DFT results

compound & symmetry & case & theory & calculated band gap [eV] \\
\hline
Ru4FeAl3 & P4/mmm & -2.25% uniaxial strain along [001], other dimensions held & MS-PBEl & 0.00 \\
NiCo2Si2 & R3m, no. 160 & - & HSE12 & 0.00 \\
Cd4AsSe2I & C2, no. 5 & - & PBEsol & 0.46 \\
YMg2SbO6 & R3, no. 146 & - & HSE06 & 5.36 \\